Compound; Case; Theory; Remark; Shortest bond from adsorbate Al to surface Ir [Å]; Shortest bond from adsorbate Al to surface Al [Å]; Shortest bond from adsorbate C to surface Ir [Å]; C-H bond length within the adsorbate [Å]; Al-C bond length within the adsorbate [Å]
Al(CH3)2 on Al/Ir-terminated IrAl(110) with 2.9 preadsorbed PF3 per nm²; cell cross-section 1.02 nm^2; rev-vdW-DF2; a bond is so stretched that an adsorbate may be little more than its pieces; 2.39; 2.97; 2.23; 1.10; 1.95